compound & space group & method & net magnetic moment μ [μ_B/atom] \\
\hline
KNaBaH₄ & I4mm, #107 & rev-vdW-DF2 & 0.00 \\
SrSn₃Sb₄ & Pm3̄m, #221 & GGA-PBE & 0.00 \\
ScPdSn & P6̄2c, #190 & r2SCAN meta-GGA & 0.00 \\
YAs2O4Cl & Amm2 & r2SCAN+rVV10 & 0.00 \\